Calculations on an oxygen divacancy (v_O–v_O) in m-ZrO2 (charge +1, spin 1/2, on the O site with 4 Zr at a mean 2.21 Å and the O site with 3 Zr at a mean 2.09 Å, about C1 symmetry, nucleus: Zr with 6 O at 2.03 to 2.26 Å, with the most spin) with HSE06 (remark: hardly checked against measurements for such a metal; much of the isotropic part may be the PAW potential's error; the isotropic part is numerically unsure by about 3 MHz; the orbital term is left out, and may be large; the isotropic part lacks core polarization) yield an a_iso(⁹¹Zr) of -69.6 MHz. Calculations on a substitutional Cu impurity at the Hf site (Cu_Hf) in monoclinic HfZrO4 (Pc) (polar orthorhombic phase, Hf and Zr in alternate (001) planes, charge 0, spin 3/2, about C1 symmetry, nucleus: O with 1 Cu at 1.96 Å and 2 Zr at 2.03 to 2.15 Å, 1.96 Å from the atom with the most spin) with HSE06 (remark: a lower, rearranged state exists) yield a site-projected net spin of p character (PAW sphere) of 0.185 electrons. With dielectric-dependent range-separated hybrid r²SCAN, we obtain for S-for-Sn substitution in a freestanding 1T-phase SnS2 monolayer (remark: one charge is never the lowest in HSE06 (negative U); such values missed their lab check) an ε(2+/+) − E_v of 1.12 eV, an E_c − ε(2+/+) of 2.46 eV, a vacuum-aligned ε(+2/+1) of -6.90 eV, an ε(+/0) − E_v of 0.93 eV, an E_c − ε(+/0) of 2.65 eV and a vacuum-aligned ε(+1/0) of -7.09 eV. Calculations on the coincidence interface of Al-terminated θ-CuAl2(001) with two sheets of graphene (3:20 coincidence cell, 15° rotation, graphene strained 3.5% and -0.4%) with RPBE+D4 (remark: not checked against measurements; an idealized interface; the partner is strained, as a thick film wouldn't be; a lower structure may exist; its dispersion energy is unsure) yield an energy per unit area to cleave the CuAl2 just behind its interfacial layer of 3.01 J/m². Calculations on gaseous IrCl(PF3)⁺ (doublet, cation of: chloro(trifluorophosphine)iridium) with ωB97X-D3(BJ) yield a R_Ir–Cl of 2.136 angstrom, a R_Ir–P of 2.131 angstrom and a bond angle ∠(Cl–Ir–P) of 93 degrees. Calculations on the gas-phase ligand exchange TaF5 + Al(CH3)2Cl → TaClF4 + Al(CH3)2F with ωB97X-D3(BJ) yield a reaction entropy change ΔS at 298 K and a pressure of 1 bar of 10.2 J/(mol K) and a zero-point energy correction to the reaction enthalpy of -0.2 kJ/mol. Calculations on S on N's site in wurtzite AlN (P63mc) (charge +1, no free-carrier scattering, 1e20 defects/cm³, averaged over directions) with r²SCAN + T-matrix and Boltzmann transport (remark: this method missed its lab check on dopants that give free carriers) yield a LTC at 300 K with the defect modelled solely by its mass difference ΔM of 287 W/mK. Calculations on an O atom (bonded to 2 In and 1 Ga; to 3 In and 1 Ga without the defect; 3.64 Å from the defect) at interstitial H (charge -1; as a hydroxyl; nearest metals Ga at 2.4 Å, Zn at 2.7 Å, In at 2.7 Å, Ga at 2.9 Å and Ga at 3.0 Å) in amorphous-phase InGaZnO4 with r2SCAN (remark: such values missed their lab check; a learned potential made the glass; metals trap two of the electrons, and in HSE06 such forms are almost never as stable as charge +1; includes a lasting rearrangement of the glass) yield a C_Q(¹⁷O) of 4.91 MHz and a η (EFG) of 0.39. With HSE06 ΔSCF on r²SCAN geometries, we obtain for an O atom (neighbours Zn at 1.97 Å (which has 4 O), In at 2.13 Å (5 O), In at 2.19 Å (5 O), In at 2.22 Å (5 O)) in amorphous multicomponent oxide with In, Ga and Zn cations in a mole ratio of 2:1:1 (defect-free quenched configuration #1) (remark: not checked against measurements; a learned potential made the glass) a ΔBE(O 1s) relative to the O mean in the defect-free film of 0.47 eV. With a collision-limit estimate on ωB97M(2)//PBE0-D3(BJ), we obtain for the gas-phase reaction AlH2(NEtMe) → AlH2 + NEtMe (remark: not checked against measurements) an upper-bound log10 k(p→∞) at 200 °C, with k in s⁻¹ of -25.5, an upper-bound log10 k(p→∞) at 300 °C, with k in s⁻¹ of -17.8 and an upper-bound log10 k(p→∞) at 400 °C, with k in s⁻¹ of -12.5. Calculations on the gas-phase dissociation FeBr(CO)2⁻ → FeBr(CO)⁻ + CO with ωB97M-V//ωB97X-D3(BJ) (remark: not checked against measurements; unsure, as CCSD(T) disagrees; spin-contaminated) yield a dissociation energy at 0 K of 1.17 eV. Calculations on a vacancy of O next to a vacancy of O in β-Ga2O3 (C2/m) (on the O site with 3 Ga neighbours at a mean 1.87 Å and the O site with 3 Ga neighbours at a mean 1.87 Å, net spin 1 μB at charge +1 and 0 μB at charge 0, in a metastable form at charge +1) with r2SCAN (remark: one charge is never the lowest (negative U); the host also self-traps holes; such energies were too low in their lab check) yield an E_em^vert (h⁺ capture, initial q = 0) of 0.15 eV and a vertical optical transition energy for hole ionization at q = +1 of 2.35 eV. With RPBE, we obtain for a single Ru adatom on Co(0001) with Ir in a quarter of its top layer (remark: the added element's arrangement is assumed) a distance to the closest Co atom at the energetically most favorable site of 2.37 angstrom, a vertical distance above the outermost atom of the clean surface, at the minimum-energy site of 1.74 angstrom, a Bader charge at the lowest-energy site of 0.01 e and an abs(m_s) of the adatom from Hirshfeld partitioning, lowest-energy adsorption site of 2.14 μ_B. Calculations on (001)-oriented polar orthorhombic Hf0.5Zr0.5O2 (space group Pca2_1) between short-circuited (110)-oriented tungsten electrodes (8 cation layers, chemically ordered alloy, +1% biaxial epitaxial strain, body-centered cubic W strained into lattice match with the film, sharp-interface monodomain model, P relative to Fm-3m fluorite) with TASK on r²SCAN+rVV10 geometries (remark: the same calculation in r2SCAN+rVV10 missed its lab check; includes any change in the interface's bonding) yield a change in electron Schottky barrier height on polarization reversal (P away from minus toward the electrode) of -0.35 eV. Calculations on the gas-phase dissociation Te(SMe)2⁻ → Te(SMe)⁻ + SMe with ωB97M-V//ωB97X-D3(BJ) (remark: not checked against measurements) yield a dissociation energy at 0 K of 1.19 eV. With HSE06+rVV10 on r²SCAN+rVV10 geometries, we obtain for one Mo atom on a free-standing 1H-WS2 monolayer with an S tetravacancy, two adjacent sites vacant in both the top and bottom faces (relaxed adsorbed position, 77 atoms per periodic cell of the sheet) an E_HOMO vs. vacuum level on the side with the atom of -5.48 eV and a LUMO energy referenced to vacuum at the atom-bearing face of -4.40 eV.